amorphous Si3N4 with 4.3 NH2 and 4.3 NH per nm², surface N atom (bonded to 3 Si, and to Hf of the adsorbate; 1.5 Å below the adsorbate-free surface's top heavy atom) beside intact adsorbed HfBr4, coverage 0.86 per nm² by PBEsol ΔSCF on r2SCAN+rVV10 geometries (remark: its lab check passed, but had no case like this; one small patch, and a learned potential made the glass; the surface is metastable, as it has a lower form; at best metastable, as a reacted form is lower) => N 1s XPS binding energy referred to the vacuum level of the surface before adsorption and calibrated to a single measured peak 402.12 eV, N 1s CLS relative to the substrate component 0.96 eV